{"formula": "θ-TaN", "sg": "P-6m2", "case": "no spin", "xc": "r²SCAN", "ρ [g/cc]": 15.03, "cohesion energy [eV/atom]": 7.71, "D(E_F) [per eV per atom]": 0.027, "experiment": "TaN (hexagonal): density = 14.36 g/cm³ (X-ray density); TaN (hexagonal, P-62m): cohesive energy = 7.8 eV per atom (atomization enthalpy at 298 K, thermochemical cycle)"}